{"formula": "(10-10) face of AlN whose topmost Al atoms each carry one OH and whose topmost N atoms each carry one H", "case": "band of the C-H stretch of CH3 bonded to N (the 3rd highest in wavenumber of 3 such; one mode per cell) at the reacting site after the step O-H* + Hf(NMe2)4 → O-Hf(NMe2)3* + HNMe2, 0.9 nm² cell", "xc": "r2SCAN+rVV10", "remark": "not checked against measurements; noisy force constants; the product may have lower forms", "infrared intensity per cell for polarization perpendicular to the surface [km/mol]": 7.8}
{"formula": "GaN(0001)–Al₂O₃ interface structure", "case": "Ga atom (bonded to 1 O at 1.93 Å and 3 N at 1.93 to 1.95 Å; bonded to the added O; 1.6 Å into the GaN from the interface at the N face (000-1) of GaN) at an N dangling bond (backed by three Ga) with O in place of the N (charge 0; 1.2 Å into the GaN from the interface at the N face (000-1) of GaN) in a stack", "xc": "HSE06 ΔSCF", "remark": "atoms' shifts narrowly missed their lab check; one small model of the interface; the glass has partly ordered", "Ga 2p core-level shift relative to the same atom in the defect-free structure [eV]": 0.18}
{"formula": "missing O atom near the interface of amorphous La₂O₃ with amorphous HfO₂", "case": "5.8 Å into the amorphous La2O3 from interface 2, at a site bonded to 4 La", "xc": "r2SCAN meta-GGA", "remark": "one site in one model; a lower electronic state wasn't relaxed; includes a wider rearrangement of the stack; not converged with the cell's size; a lower structure may be missing; the same calculation in HSE06 missed its lab check", "effective Hubbard correlation energy U of the defect at charge +1 [eV]": 0.46}
{"formula": "4H-SiC", "sg": "P63mc", "case": "Cl on C's site, 4H polytype, hexagonal (h) C site, neutral, 1 unpaired electron", "xc": "HSE06 (partly with r2SCAN force constants) + T-matrix", "remark": "not checked against measurements; leaves out scattering by the defect's spin or reorientation; from a small supercell, whose images affect the defect strongly", "lowest resonant phonon-scattering frequency, sharp or broad, from the scattering phase shifts [THz]": 6.6}
{"formula": "vapor-phase conversion of Si(CH₃)₄ and SiH₃N(CH₃)₂ into Si(CH₃)₃(N(CH₃)₂) and SiH₃CH₃ via exchange of ligands", "xc": "ωB97X-D3(BJ)", "newly formed Si–N bond distance in product 1 [Å]": 1.74, "MBO of the newly formed Si–N bond in product 1": 1.07, "Hirshfeld atomic charge of silicon in product 1 [e]": 0.41, "new Si–C bond length in the second product [Å]": 1.87, "Mayer bond order (MBO) of the newly formed Si–C bond in the second product": 1.10, "Hirshfeld (stockholder) charge on the second product's Si atom [e]": 0.31}
{"formula": "amorphous In2O3", "case": "O atom (neighbours In at 2.13 Å (which has 4 O), In at 2.16 Å (6 O), In at 2.19 Å (5 O); 2.75 Å from the defect) at interstitial H (charge -1; as H on metal; nearest metals In at 1.8 Å, In at 2.0 Å, In at 3.1 Å, In at 3.2 Å and In at 3.2 Å)", "xc": "HSE06 on r2SCAN geometries", "remark": "such values missed their lab check; a learned potential made the glass; usually not the lowest form at this charge", "¹⁷O quadrupolar coupling constant C_Q [MHz]": 4.58, "asymmetry parameter η of the electric field gradient tensor": 0.57}
{"formula": "rutile GeO₂ (P42/mnm) with W/(W+Ge) = 6.25% (2.2×10²¹ cm⁻³)", "case": "periodic array of neutral dopants, at the undoped r2SCAN lattice, site symmetry mmm, no spin-orbit coupling", "xc": "TASK on r2SCAN geometries", "remark": "not checked against measurements; another form is close in energy, and other methods may prefer it", "computed mean energy of the lowest majority-spin W d level in the gap above the valence band edge [eV]": 1.99, "computed bottom of the lowest majority-spin W d level in the gap (above the valence band edge) [eV]": 1.89, "computed top of the lowest W d in-gap level, majority spin, above the VBM [eV]": 2.06, "occupation of the lowest majority-spin W d level in the band gap [%]": 100, "share on W of the lowest majority-spin W d level in the gap [%]": 78}
{"formula": "Ag (metallic silver)", "sg": "#225", "case": "vacancy-mediated vanadium diffusion on the Ag sublattice, path: the lowest for long-range travel", "xc": "DFT (PBEsol)", "remark": "a rival form or path lies close; this method missed its lab check", "activation volume for migration (positive when the barrier increases with pressure) [Å³]": 2.5, "minimum ∂E_m/∂ε_biax over orientations, (111) plane, tensile strain positive [meV/%]": -31, "biaxial strain sensitivity of the activation energy for migration, (111) plane, tension positive, signed maximum over orientations [meV/%]": -12, "smallest signed change in migration barrier per unit tensile strain over all orientations, uniaxial stress along [100] [meV/%]": -63, "max. dE_m/dε over orientations (uniaxial stress ∥ [100], tensile ε > 0) [meV/%]": 27}
{"formula": "adsorbate-free Au(111) surface", "case": "ordered monolayer of the phosphonic acid C18H39O3P (R-PO(OH)2 → RPO3* + H2, R = octadecyl), 3.43 molecules per nm², 1 per cell", "xc": "BEEF-vdW on rev-vdW-DF2 geometries", "remark": "not checked against measurements; without the herringbone reconstruction", "energy of reaction per attached molecule starting from the unfunctionalised substrate and the gas (negative if downhill) [eV]": 0.38, "Φ_bare [eV]": 5.37}
{"formula": "gas-phase reaction of dicarbonyl(cyclopentadienyl)ethylruthenium with CH₃CH₂OH to form Ru(CH₃CH₂O)(C₂H₅)(CO)₂ and cyclopentadiene", "xc": "ωB97M-V//ωB97X-D3(BJ)", "Eckart κ(T) for the highest transition state at T = 100 °C": 1, "Eckart κ(T) for the highest transition state at T = 200 °C": 1, "Eckart κ(T) for the highest transition state at T = 300 °C": 1, "Eckart κ(T) for the highest transition state at T = 400 °C": 1}
{"formula": "dissociation of adsorbed RhH(CO)₄ to adsorbed RhH(CO)₃ and CO on the Rh(111) surface with NH preadsorbed at a coverage of 6.0 nm⁻²", "case": "1.01 nm² cell", "xc": "harmonic transition-state theory on r2SCAN+rVV10//rev-vdW-DF2", "remark": "the same calculation in rev-vdW-DF2 missed its lab check on clean surfaces' barriers; a bond is so stretched that an adsorbate may be little more than its pieces; the layer rearranges into a higher form than its reference, and a lower one may exist; an adsorbed state may be short-lived; it may split as it lands; no saddle, as the path falls straight to the products; the slab's lower magnetic state isn't used; may be too fast, as any rise to the separated fragments isn't counted", "log10(k_1/s⁻¹), forward step, T = 200 °C": 11.1, "log10(k_1/s⁻¹), forward step, T = 300 °C": 11.4, "log10(k_1/s⁻¹), forward step, T = 400 °C": 11.6}
{"formula": "amorphous In-Zn oxide (In:Zn = 1:5)", "case": "O atom (bonded to 3 In and 1 Zn; 3.13 Å from the defect) at an O vacancy holding one H (charge -1; as H on metal; the missing O was bonded to 2 In and 2 Zn; nearest metals Zn at 1.8 Å, In at 2.3 Å, In at 2.4 Å, Zn at 2.7 Å and Zn at 3.6 Å)", "xc": "LAK on r2SCAN geometries", "remark": "such values missed their lab check; a learned potential made the glass; it may ionize in a larger cell; metals trap two of the electrons, and in HSE06 such forms are almost never as stable as charge +1; the sign means little, as η is near 1", "¹⁷O quadrupolar coupling constant C_Q [MHz]": -2.22}